DFT results

Task: estimate the r²SCAN result for monoclinic CrPd₂Pt₈ in C2/m, No. 12.
Answer: Cr 3d projected DOS at the Fermi level (states/eV per Cr atom) 1.23, Pd 4d projected DOS at the Fermi level (states/eV per Pd atom) 1.18 and Pt 5d projected DOS at the Fermi level (states/eV per Pt atom) 1.27

Q: What does r²SCAN give for Y3Ru4Al12 in P63/mmc?
A: The Y 4d projected DOS at the Fermi level (states/eV per Y atom) is 0.60, the Ru 4d projected DOS at the Fermi level (states/eV per Ru atom) is 0.55 and the Al 3p projected DOS at the Fermi level (states/eV per Al atom) is 0.23.